Simulation summary

formula & space group & system & functional & remark & result \\
\hline
Zr2Al2O7 in non-crystalline form & - & one Ar atom, at one cell's bottleneck, in a ring of 6 Zr and 6 O atoms, centred 1.05 Å from the nearest atom of the undisturbed glass, closest contact Ar to O 2.49 Å & rev-vdW-DF2 on r2SCAN+rVV10 geometries & not checked against measurements; a learned potential made the glass; bonds of the glass change; one of the path's saddles is unconfirmed, so the barrier may be too low; a lower path may be missing & E_TS − E_gas for permeation (TS: highest point of the easiest path through the glass, gas: free-gas reference state) 7.17 eV; diffusion energy barrier ΔE_diff (top of the easiest pathway through the glass, with the lowest-energy site as zero) 4.68 eV \\
ferroelectric o-phase (Pca21) ZrO2 (001) layer between two grounded Ti-terminated TiN (111) contacts & - & 8 cation planes thick, rock-salt TiN strained to fit the film, abrupt single-domain model, polarization counted from cubic fluorite, with 1/2 H added for each outermost cation at its top interface & r2SCAN+rVV10 & not checked against measurements & areal energy difference ΔE/A (polarised up minus polarised down) -0.14 J/m2; first-order offset voltage applied to the top electrode to make P_up and P_down equally stable 0.14 V \\
tetragonal Ta4N5 & I4/m, no. 87 & tin atom occupying a nitrogen lattice site, the lowest of the inequivalent sites, rich limits set by the pure elements or spontaneous vacancies, ignoring other compounds & RPBE on r2SCAN geometries & not checked against measurements & solution energy of Sn under Ta-rich conditions, relative to bulk Sn 4.96 eV; solution energy of Sn under N-rich conditions, relative to bulk Sn 6.38 eV \\
rutile (TiO2) & - & osmium atom occupying a titanium lattice site, net spin 3 μB at charge +1 and 2 μB at charge 0 & HISS & depends on the cell's size; the host also self-traps holes; such values missed their lab check & emission FWHM at 0 K for hole capture in charge state 0 0.60 eV \\
RhCl3 adsorbed on Rh(111) precovered with 23.8 B per nm² & - & 1.01 nm² cell & rev-vdW-DF2 & the surface itself rearranges; the layer rearranges into a lower form than its reference; an adsorbed state may be short-lived; it may split as it lands; the layer has a lower arrangement that the search missed & sum of net atomic Bader charges over the adsorbate -1.69 e; adsorbate-induced work function change -0.04 eV; highest adsorbate normal-mode frequency (harmonic approximation) 356 1/cm \\
elementary step SiH2Cl2* → SiHCl2* + H* on the Si termination of TaSi2(10-12) at 7.9 nm⁻² Br precoverage & - & 1.53 nm² cell & RPBE//rev-vdW-DF2 & the surface itself rearranges; an adsorbed state may be short-lived; it may split as it lands; the layer has a lower arrangement that the search missed; the layer rearranges into a higher form than its reference, and a lower one may exist; may include a further rebuilding of the surface; the barrier may be far too high, as the top wasn't joined to the reactant; no saddle, as the path falls straight to the products; the reactant is unbound in this method, so this means little & proposed-path barrier height above the adsorbed initial state 2.69 eV \\
reaction Hf(CH3O)(MeCp)2(NH2)* → Hf(CH3OH)(MeCp)2(NH)* on Hf/N-terminated HfN(100) & - & - & optB88-vdW//rev-vdW-DF2 & the same calculation in rev-vdW-DF2 missed its lab check; the barrier may be far too high, as the path may not begin at the reactant's lowest pose & transition-state energy relative to the adsorbed reactant 3.02 eV \\
β-ZrF4(100) bearing one additional ZrF4 unit & - & reaction Zr* + 4 F* + en(g) → ZrF4(en)(g) (en = ethylenediamine) at the added Zr atom (originally bonded to 6 F), 1.54 nm² cell & HSE06-D3(BJ)//r2SCAN+rVV10 & not checked against measurements & overall reaction energy per atom removed -0.13 eV \\
quartz (SiO2) & P3221, no. 154 & pair made of a tin atom occupying a silicon lattice site and potassium in an interstitial position, in its lowest form at each charge & DD-r2SCAN & depends on the cell's size; not checked against measurements & relaxation volume ΔV_rel of the +1 charge state, Fermi energy at the valence band edge 41.8 Å³; charge-state +1 relaxation volume, Fermi level pinned to the conduction band edge 62.5 Å³; change in formation energy per unit tensile biaxial strain in the (001) plane for charge state +1 with the Fermi level at the valence band maximum -176 meV/%; rate of change of the formation energy with uniaxial-stress tensile strain along [100], q = +1, Fermi energy at the valence band edge, lowest value over orientations -107 meV/%; max. dE_f/dε over orientations (uniaxial stress ∥ [100], tensile ε > 0, q = +1, E_F = E_VBM) -24 meV/% \\
rearranged fluorinated (-111)-oriented monoclinic HfO2 surface with F, after adsorption of 1.5 × 10¹⁴ HF molecules/cm² & - & 1.31 nm² cell & r2SCAN+rVV10 & a rebuilt layer, which a real surface needn't reach; from a provisional projection & mean H-O ICOHP for added H bonded to 1 O -8.99 eV; avg. H-O bond order from ICOBI, added H on 1 O 0.73 \\
dissociation of adsorbed Al(CH3CH(CH2)CH3)3Br into adsorbed Al(CH3CH(CH2)CH3)3 and adsorbed Br on Al-terminated D0₂₃-ZrAl3(110) & - & - & rev-vdW-DF2 & this method missed its lab check; no saddle was found on the path; a reactant or product has no intact minimum & proposed-path barrier height above the adsorbed initial state 0.19 eV \\
a-SiOCN (11 at.% H, Si40O40N18C10H14 supercell) & - & reaction Si-O + H2S → Si-SH + H-O of one molecule with one Si-O bond, at one 1.62 Å bond picked as typical, with the attacked Si bonded to 3 O and 1 N, and the leaving O to 2 Si at an angle of 120° to the bond, before the molecule comes & r2SCAN+rVV10 & the glass is a bond-switching model & partial charge of the attacked silicon from Bader analysis 3.21 e; Bader charge q(O) of the leaving atom -1.64 e \\
In-Ga-Zn oxide (amorphous, 2:3:1 metal atomic ratio) & - & O atom (neighbours Ga at 1.84 Å (which has 4 O), In at 2.02 Å (4 O), In at 2.08 Å (5 O); 2.44 Å from the defect) at an O vacancy holding one H (charge +1; as H on metal; the missing O was bonded to 3 In and 1 Ga; nearest metals In at 2.3 Å, In at 2.4 Å, Ga at 2.4 Å, In at 2.5 Å and Ga at 2.8 Å) & LAK on r2SCAN geometries & such values missed their lab check; a learned potential made the glass & ¹⁷O quadrupole coupling C_Q (eQV_zz/h) 4.57 MHz; η (EFG) 0.28 \\
(0001) surface of AlN, three quarters of its topmost aluminum atoms capped by OH and the remainder by H2O, following adsorption of 2.0 HF per square nanometer & - & removal of one surface atom as NH3(g), 1.00 nm² cell & r2SCAN+rVV10 & not checked against measurements; a rebuilt layer, which a real surface needn't reach; an upper bound; the polar slab has an unscreened field; the starting surface has a lower form & energy cost of removal at the easiest site found, with any ligands abstracted from the surface 0.45 eV \\
zinc-blende GaP & - & gallium vacancy defect, net spin 3 μB at charge 0 and 2 μB at charge -1 & HISS & the spin is unsure; the carrier changes its orbital on the way; such barriers missed their lab check, and real ones can be far lower & Marcus activation energy for electron capture by the defect in charge state 0 1.66 eV; non-radiative hole-capture barrier by Marcus theory, starting from charge state -1 0.12 eV \\
a-GaZnO (Ga:Zn = 2:1) & - & O atom (neighbours Ga at 1.81 Å (which has 4 O), Ga at 1.92 Å (4 O), Zn at 2.05 Å (3 O); 2.45 Å from the defect) at interstitial H (charge -1; as H on metal; nearest metals Zn at 1.6 Å, Ga at 1.9 Å, Ga at 2.9 Å, Ga at 2.9 Å and Ga at 3.0 Å) & LAK on r2SCAN geometries & such values missed their lab check; a learned potential made the glass; usually not the lowest form at this charge & ¹⁷O quadrupole coupling C_Q (eQV_zz/h) -3.82 MHz; η (EFG) 0.84 \\
F-covered Si(111) at 2.6 F atoms/nm², starting from the clean (2×2) reconstruction with adatoms and rest atoms & - & reaction HF(g) → F(surface) + 1/2 H2(g), 1.53 nm² cell & r2SCAN+rVV10 & this method missed its lab check on metals; a rebuilt layer, which a real surface needn't reach & integral reaction energy at this coverage, averaged from zero coverage -2.12 eV \\
In-Ga-Zn oxide (amorphous, 3:1:1 metal atomic ratio) & - & O atom (bonded to 1 In, 1 Ga and 1 Zn; 3.48 Å from the defect) at interstitial H (charge -1; as a hydroxyl; nearest metals Zn at 2.5 Å, In at 2.6 Å, In at 2.6 Å, Ga at 2.6 Å and In at 2.9 Å) & DFT-r2SCAN & such values missed their lab check; a learned potential made the glass; metals trap two of the electrons, and in HSE06 such forms are almost never as stable as charge +1; includes a lasting rearrangement of the glass & ¹⁷O quadrupole coupling C_Q (eQV_zz/h) 4.36 MHz; η (EFG) 0.83 \\
single Au atom adsorbed on Ru(0001) at a biaxial strain of −1.5% & - & - & r2SCAN+rVV10 & - & d_min(adatom–Ru) at the lowest-energy adsorption site 2.68 angstrom; adatom height at the lowest-energy site, relative to the outermost atom of the clean surface 2.18 angstrom; Bader charge at the preferred adsorption site -0.25 e; size of the adatom's Hirshfeld spin moment at its lowest-energy binding site 0.00 μB \\
reaction Al(CH3)3* → Al(CH3)2* + CH3* on Al-terminated γ-TiAl(110) precovered with 8.8 Cl per nm² & - & 1.37 nm² cell & RPBE//rev-vdW-DF2 & the layer has a lower arrangement that the search missed; the surface itself rearranges; counts from the reactant's rearranged layer; the search may have missed a lower arrangement of the layer; may include a further rebuilding of the surface; the layer is metastable; any barrier to entering the layer is left out & transition-state energy relative to the gas-phase reactant 0.78 eV \\
reaction MoCp(CO)2(NO)* + H* → Mo(CO)2(NO)* + CpH* on Mo(321) precovered with 10.8 H per nm² & - & 1.67 nm² cell & harmonic transition-state theory on optB88-vdW//rev-vdW-DF2 & the same calculation in rev-vdW-DF2 missed its lab check on clean surfaces' barriers; an adsorbed state may be short-lived; the layer rearranges into a higher form than its reference, and a lower one may exist; only an estimate, as no saddle converged; may be too fast, as any rise to the separated fragments isn't counted; further bonds break past the saddle & log10(k_f/s⁻¹) at 200 °C, per site at unit coverages -14.5; log10(k_f/s⁻¹) at 300 °C, per site at unit coverages -9.3; log10(k_f/s⁻¹) at 400 °C, per site at unit coverages -5.7 \\
2-atom nickel nucleus on the clean TaC(100) surface & - & lowest form found, unreacted with the surface & r2SCAN+rVV10 & this method missed its lab check & binding energy per atom relative to isolated adatoms (positive = bound) 0.55 eV; detachment energy of one atom to an isolated adatom 1.10 eV; per-atom energy with the bulk metal as zero 0.90 eV; E_bind per atom, free-atom reference (positive = stable) 3.95 eV \\
gas-phase protolysis NbCp(CO)4 + HCOOH → Nb(HCOO)(CO)4 + CpH & - & - & transition-state theory with Eckart tunneling on PBE0-D3(BJ)//ωB97X-D3(BJ) & the same calculation in ωB97M-V missed its lab check on rates & log10 k at 100 °C (high-pressure limit, k in cm³ molecule⁻¹ s⁻¹) -34.6; log10 k at 200 °C (high-pressure limit, k in cm³ molecule⁻¹ s⁻¹) -30.6; log10 k at 300 °C (high-pressure limit, k in cm³ molecule⁻¹ s⁻¹) -27.9; log10 k at 400 °C (high-pressure limit, k in cm³ molecule⁻¹ s⁻¹) -25.9 \\
hydroxylated bixbyite In2O3(111) surface with 3.4 bridging OH groups per nm² & - & F atom (in F5Mo; bonded to Mo; accepting an H bond from O; one of 4 alike) of reacted MoF6 (split into F5MoO (with O from the slab, on In) and F (on In)), coverage 0.56 per nm² & PBEsol ΔSCF on r2SCAN+rVV10 geometries & not checked against measurements; other products may be lower; less sure, as electrons probably drifted into a level that the hole pulls down & F 1s binding energy shift relative to F bonded to Mo in gas-phase MoF6 -3.19 eV \\
a-InZnO (In:Zn = 1:1) & - & O atom (neighbours Zn at 2.02 Å (which has 4 O), In at 2.12 Å (5 O), In at 2.16 Å (5 O), Zn at 2.26 Å (4 O); 1.61 Å from the defect) at an O vacancy (charge +2; the missing O was bonded to 2 In and 2 Zn; nearest metals Zn at 2.1 Å, Zn at 2.2 Å, In at 2.3 Å, In at 2.8 Å and In at 3.3 Å) & LAK with a full core hole on r2SCAN geometries & such values missed their lab check; a learned potential made the glass & chemical shift of the O K absorption edge onset vs. the same atom with the defect absent 0.05 eV; O K-edge absorption centroid shift relative to the same atom without the defect -0.34 eV \\
gaseous MoCl3(PMe3)2 & - & name: trichlorobis(trimethylphosphine)molybdenum & G0W0@ωB97X-D3(BJ)//ωB97X-D3(BJ) & not checked against measurements & binding energy of occupied level 25 counted down from the HOMO, degenerate levels counted once 18.5 eV; binding energy of occupied level 26 counted down from the HOMO, degenerate levels counted once 22.8 eV; binding energy of occupied level 27 counted down from the HOMO, degenerate levels counted once 23.1 eV; binding energy of occupied level 28 counted down from the HOMO, degenerate levels counted once 23.1 eV; binding energy of occupied level 29 counted down from the HOMO, degenerate levels counted once 25.0 eV \\
4H-SiC & P63mc & Tc on Si's site, 4H polytype, charge +1, spin 1, on the quasi-cubic site of Si, about C3v symmetry, nucleus: Si with 4 C at 1.87 to 1.91 Å, 3.09 Å from the atom with the most spin, mean of 3 alike & DFT-HSE06 & the isotropic part lacks core polarization & ²⁹Si isotropic hyperfine coupling constant -22.4 MHz; ²⁹Si anisotropic hyperfine parameter b (with A∥ = a + 2b) -2.16 MHz \\
CuAl2 & I4/mcm & randomly placed Sn atoms on Al sites, 24.8 per 100 lattice sites, or 37% of the Al sites & DFT-PBEsol & - & r.m.s. atomic displacement √⟨u²⟩ relative to the lattice sites 0.14 angstrom; greatest principal strain in any simulation cell with respect to the perfect crystal of equal volume, uncertain by ≤2 points 1.7 % \\
Tl-doped GaSb (F-43m, 5.5×10²⁰ cm⁻³, 3.12% of Ga sites substituted) & - & periodic array of neutral dopants, at the undoped r2SCAN+rVV10 lattice & DFT-r2SCAN & not checked against measurements & calculated shift in band-gap energy when only the dopants' lattice strain is included -0.060 eV \\
a-InZnO (In:Zn = 1:5) & - & Zn atom (bonded to 4 O; 2.72 Å from the defect) at an O vacancy holding one H (charge +1; as H on metal; the missing O was bonded to 1 In and 3 Zn; nearest metals Zn at 2.0 Å, Zn at 2.2 Å, In at 2.6 Å, Zn at 2.7 Å and Zn at 3.2 Å) & DFT-r2SCAN & not checked against measurements; a learned potential made the glass; without the cell's charged background, about 0.2 eV higher per unit of positive charge; with the core hole its sign may differ & initial-state Zn 1s binding energy relative to the average for zinc in the defect-free film 0.58 eV; defect-induced initial-state shift in the Zn 1s binding energy of the same atom 0.44 eV \\
fluorinated rutile SnO2(110), with 4.7 terminal F and 4.7 bridging F per nm² & - & recoil ejection of O from the surface, kick along the outward normal to the O atom, which has 3 O-Sn bonds to the surface and lies 2.02 Å below the highest atom, 1.29 nm² cell at 0 K, one trajectory after a recoil of 9.171 eV & r2SCAN molecular dynamics & - & site-projected magnetic moment of the O (atomic spheres) at 71.14 fs 1.57 μB \\
Cl substituting for Sc at the coincidence interface of Al3Sc(111) with Si-terminated 3C-SiC(111) & - & one solute atom per 1.16 nm², matched at 4:13 surface cells, rotated by 13.9°, SiC strained by 4.1% and 4.1% & RPBE & the same calculation in r2SCAN missed its lab check; an idealized interface, with no sites tried inside the SiC; the conductor would break within itself first & effect of solute on work of separation, per solute atom, Rice-Wang (positive = cohesion-enhancing, negative = embrittling), Al3Sc-side fracture surface carrying the solute -0.88 eV \\